DFT results

r²SCAN run on CrMnIrSi (chromium manganese iridium silicide) (F-43m) finished: mean Bader charge (Cr) = 0.62 e, mean Bader charge (Mn) = 0.69 e, mean Bader charge (Ir) = -1.63 e, mean Bader charge (Si) = 0.33 e
r²SCAN run on NiCuSn2 intermetallic (P21/m) finished: mean Bader charge (Ni) = -0.45 e, mean Bader charge (Cu) = -0.22 e, mean Bader charge (Sn) = 0.34 e